DFT results

Crystal, Theory, Remark, σ of the lowest single-hop migration energy Em of N2 over void-adjacent sites (q = 0) [eV]
an interstitial N2 molecule in amorphous Ga-Zn oxide (Ga:Zn = 1:1), HSE06 (relaxed in HSE06), a learned potential made the glass; not checked against measurements; a lower hop is often missed; one hop doesn't show how mobile it is, 0.40